| Crystal | Symmetry | Case | Method | γ_surf [J m⁻²] |
|---|---|---|---|---|
| La2InGe (lanthanum indium germanide) | Amm2 | (010) slab, 13.9 Å slab | DFT-PBEsol | 1.10 |